Calculated properties

DFT (PBE) run on LuAlO3 in P-3m1 finished: formation energy = -2.95 eV per atom
PET-OMAD-S+D3(BJ) (machine-learned potential) run on CdPTe3 in C2/m (remark: without LO-TO splitting) finished: maximum zone-center phonon frequency (no LO-TO splitting) = 399 cm^-1
PET-OMat-S (machine-learned potential) run on Al12Mo2NbTa in Pmmm, +3% (001) biaxial strain, out-of-plane dimension fixed finished: E(ε) − E(0) = 25.10 meV atom⁻¹, average in-plane stress (tensile positive) = 8.079 GPa
PBE+D3 run on PbHgO2 in Pmma finished: calculated band gap E_g = 0.00 eV
HSE06@PBE run on W2SSe3 in P3m1 finished: calculated band gap E_g = 1.38 eV
DFT (PBEsol) run on InH2F in P4/mmm, -0.75% uniaxial strain along [001] finished: calculated band gap E_g = 0.00 eV
PET-OMat-S (machine-learned potential) run on MnMg3O4 in C2/m finished: cell volume per atom = 10.1 A^3/atom
PET-OMat-S (machine-learned potential) run on Au3Se2 in P4mm finished: lowest optical-branch frequency at the BZ center (negative for an imaginary mode) = -45.42 cm^-1
DFT (PBEsol) run on SrLiFeO3 in P2/m finished: net magnetic moment μ = 0.50 μB per atom
DFT (r2SCAN) run on AgBa2Sb in Fm-3m, under biaxial strain of +1% in the (110) plane finished: calculated minimum vertical band gap = 0.815 eV
DFT (PBE) run on Al3Zr2Sc2 in P6/mmm (remark: doubtful: it includes the strain energy of another functional's geometry) finished: formation energy = -0.41 eV per atom
DFT (PBE) run on CuNiIr2 in P-6m2 finished: cell volume per atom = 13.3 A^3/atom